Calculated properties

1. trigonal Na$_{2}$TeO in P31m: DFT-PBE theoretical band gap 0.15 eV